According to GGA-PBEsol, intermetallic Nb2Mo in I4/mmm has a Debye temperature (elastic) of 337.1 K.
At the HSE level, La2ZnIn in Pmm2 (remark: without LO-TO splitting) shows a top zone-centre optical mode of 146 cm-1.